Calculated properties

K2PdBr6 [Fm-3m], gap: HSE06, wavelength: 589, thickness: 500 by an independent-particle absorption spectrum (r²SCAN+rVV10, shifted to HSE06's gap) => computed energy of the absorption threshold above the fundamental gap 0.65 eV, variation of the optical absorption onset with polarisation 0.00 eV, optical absorption coefficient α at 589 nm 10.45 per μm, theoretical maximum solar cell efficiency for a film 500 nm thick 15.1 %, n at 589 nm 3.13, Δn(589 nm) 0.000